First-principles data

| compound | space group | system | functional | remark | result |
|---|---|---|---|---|---|
| a 5-atom Re cluster on Mo(110) | - | lowest flat-lying form | r2SCAN+rVV10 | - | shortest Re-Re distance in the cluster 2.48 Å; d_min(Mo_surf) 2.35 Å; Q_Bader of the cluster -1.84 e; net Hirshfeld spin moment of the cluster 0.0 μB; cluster/support interaction energy with the isolated cluster kept at its adsorbed geometry (positive for attraction) 21.70 eV |
| reaction Co(tmeda)* → Co* + tmeda* on Co/Si-terminated CoSi2(110) | - | tmeda: tetramethylethylenediamine | optB88-vdW//rev-vdW-DF2 | this method puts whole depositions too far uphill | energy change of the surface reaction, each species adsorbed on its own -0.59 eV |
| amorphous In-Zn-O with In:Zn = 2:1 | - | O atom (bonded to 4 In; 2.77 Å from the defect) at interstitial H (charge -1; as H on metal; nearest metals In at 1.8 Å, Zn at 2.2 Å, Zn at 2.5 Å, In at 2.7 Å and In at 3.0 Å) | DFT (r2SCAN) | such values missed their lab check; a learned potential made the glass; usually not the lowest form at this charge; includes a lasting rearrangement of the glass | ¹⁷O quadrupolar coupling constant C_Q 2.17 MHz; quadrupolar asymmetry parameter ηQ 0.47 |
| hafnium oxide (HfO₂) | Pca2₁ | Sr-Ti pair (Sr_Hf–Ti_Hf), minimum-energy configuration at every charge state | hybrid DFT (HSE06) | the pair may not be bound; its two charges lie on unlike sites or axes; not checked against measurements | triple acceptor level (3-/2-) above Ev 4.16 eV; pressure coefficient of the energy separation from the VBM up to the (-2/-3) level 23 meV/GPa; pressure dependence of the (-2/-3) level depth below EC, d(EC − ET)/dP -14 meV/GPa |
| OH-terminated α-Al₂O₃(0001) with 15.3 bridging OH nm⁻² | - | band of the umbrella of CH3 bonded to Si (2 modes per cell) at the reacting site after the step O-H* + O-SiMe2(NMe2)* → (O)2SiMe2* + HNMe2 (earlier: SiMe2(NMe2)2 binds at O-H and loses NMe2 as HNMe2), slab model with a cell area of 1.4 nm² | DFT (PBEsol) | such values missed their lab check in r2SCAN+rVV10; the product may have lower forms | mean harmonic wavenumber weighted by IR intensity 1200 cm^-1 |
| niobium carbide (NbC) | Fm3̄m | Sc diffusing by the vacancy mechanism, substitutional on the Nb site, paired with a Nb vacancy, chemical potentials limited by the elemental phases or spontaneous vacancy formation, competing compounds neglected | optB86b-vdW on r2SCAN geometries | the same calculation in r2SCAN missed its lab check; diffusion in real samples may be far faster | diffusion activation energy at the equilibrium vacancy concentration under Nb-rich conditions 8.81 eV; diffusion activation energy at the equilibrium vacancy concentration under C-rich conditions 8.68 eV |
| reaction of SiH₂F₂ with H₂ to form SiH₃F and HF in the gas phase | - | - | ωB97M-V//ωB97X-D3(BJ) | - | ΔH_rxn at 298 K 140.1 kJ mol⁻¹; reaction Gibbs energy ΔrG at 100 °C and 1 bar 133.1 kJ mol⁻¹; reaction Gibbs energy ΔrG at 200 °C and 1 bar 131.4 kJ mol⁻¹; reaction Gibbs energy ΔrG at 300 °C and 1 bar 130.0 kJ mol⁻¹; reaction Gibbs energy ΔrG at 400 °C and 1 bar 128.6 kJ mol⁻¹ |
| the gas-phase abstraction SiH(N(CH3)2)3 + CH3 → SiH(N(CH2)(CH3))(N(CH3)2)2 + CH4 | - | - | ωB97X-D3(BJ) | - | ΔS‡ (298 K, 1 bar, doublet path, vs. separated reactants) -137.9 J/(mol K); vibrational zero-point component of Δ‡H on the doublet PES referenced to the separated reactants -0.4 kJ mol⁻¹ |
| uncharged 180° DW, SnS-type monolayer PbGeS₂, top Ge+S, bottom Pb+S | - | wall seeded between two rows, two walls per 6 cells | DFT (PBEsol) | not checked against measurements; the wall may be at a saddle, and functionals differ widely | DW energy EDW (negative if the striped state is preferred) 41.36 meV/Å; ratio of the peak polar displacement between domain walls to that of the monodomain layer 1.02 |
| unmodified NiAl (110) surface | - | ordered monolayer of the phosphonic acid C18H39O3P (R-PO(OH)2 → RPO3H* + ½ H2, R = octadecyl), 3.46 × 10¹⁴ molecules/cm², 2 per cell | rev-vdW-DF2 | this kind of calculation missed its lab check; such tilts were far too large | tail tilt ⟨θ⟩ from the surface normal 53.5 deg |
| amorphous Ga-Zn-O with Ga:Zn = 1:5 | - | Zn atom (bonded to 4 O; 3.79 Å from the defect) at an O vacancy (charge 0; the missing O was bonded to 1 Ga and 2 Zn; nearest metals Ga at 1.5 Å, Zn at 1.5 Å, Zn at 1.8 Å, Ga at 3.1 Å and Zn at 3.2 Å) | LAK on r2SCAN geometries | such values missed their lab check; a learned potential made the glass | C_Q (e²qQ/h) of ⁶⁷Zn 22.8 MHz |
| hexagonal AlN (P63mc) with Se substituting for 2.78% of the N atoms (1.3×10²¹ cm⁻³) | - | neutral dopants in periodic images, cell of undoped host at r2SCAN, Cs, no SOC | TASK on r2SCAN geometries | not checked against measurements | impurity potential seen by electrons 0.80 eV from EC at a crystal momentum transfer of 0.63 Å⁻¹ (rms matrix element × V_cell) 49 eV Å³ |
| SiO₂(101) (α-cristobalite, 4.9 single silanols/nm²) | - | band of the C-O stretch of O bonded to C and Hf (mixed with the rock of CH3 bonded to C; the lower in wavenumber of 2 such; 2 modes per cell) at the reacting site after the step O-H* + Hf(OiPr)4 → O-Hf(OiPr)3* + iPrOH, slab model with a cell area of 1.6 nm² | DFT (PBEsol) | not checked against measurements; another conformer than in r2SCAN+rVV10; the product may have lower forms | out-of-plane IR intensity per cell 200 km/mol |
| SiCl₃CH₃ adsorbed on tetragonal MoSi₂(110) with mixed Mo/Si termination | - | - | detailed balance with unit sticking on optB88-vdW//rev-vdW-DF2 | the same calculation in rev-vdW-DF2 missed its lab check on binding energies | log10(kd/s⁻¹) for desorption at 200 °C -1.1; log10(kd/s⁻¹) for desorption at 300 °C 2.0; log10(kd/s⁻¹) for desorption at 400 °C 4.1 |
| gas-phase abstraction TaH3Cp2 + O → TaH2Cp2 + OH | - | - | ωB97X-D3(BJ) | - | q_Ta (Hirshfeld, product 1) 0.26 e; interatomic distance R(O-H) of the newly created bond in the second product 0.98 Å; Mayer bond index for the O-H bond formed in the second product 0.99; Hirshfeld charge on O in the second product -0.17 e |
| amorphous InGaZnO4 with 6.9 OH per nm² | - | C atom (in C8H23N2Si; bonded to 3 H and C; one of 4 alike) of reacted SiH2(NEt2)2 (turned into C8H23N2Si (with H from the slab, on Ga and O)), coverage 0.43 per nm² | HSE06 ΔSCF on r2SCAN+rVV10 geometries | its lab check passed, but had no case like this; one small patch, and a learned potential made the glass; the surface is metastable, as it has a lower form; other products may be lower | BE(C 1s) relative to E_vac of the surface prior to adsorption (single-line experimental calibration) 289.89 eV |